{"formula": "Hf5CuZn4", "sg": "P4/mmm", "case": "Vac(Zn)[0] defect (site 1 of 2), supercell of 40 atoms", "xc": "r2SCAN meta-GGA", "density of states within about 0.4 eV of the Fermi level [states/eV per atom]": 0.714}
{"formula": "MoSn2", "sg": "I4/mcm", "xc": "DFT (PBEsol)", "density of states within about 0.4 eV of the Fermi level [states/eV per atom]": 0.495}
{"formula": "Y5Te", "sg": "P4/mmm", "xc": "HSE06 hybrid DFT", "density of states within about 0.4 eV of the Fermi level [states/eV per atom]": 1.131}
{"formula": "Z phase (NbCrN)", "case": "Vac(Nb)[0] defect, supercell of 24 atoms", "xc": "BLYP", "density of states within about 0.4 eV of the Fermi level [states/eV per atom]": 0.460}